DFT results

## NaCdPO4 [Pnma], at a temperature of 300 K
r2SCAN meta-GGA results
frequency below which phonons contribute 50% of κL in 100 nm grains: 64 1/cm
frequency below which phonons contribute 90% of κL in 100 nm grains: 176 1/cm

## Ca2(C2O4)Cl2·2H2O [C2/m]
r2SCAN meta-GGA results
centroid of the Ca-projected phonon DOS: 199 1/cm
centroid of the H-projected phonon DOS: 1669 1/cm
centroid of the C-projected phonon DOS: 971 1/cm
centroid of the O-projected phonon DOS: 480 1/cm
centroid of the Cl-projected phonon DOS: 155 1/cm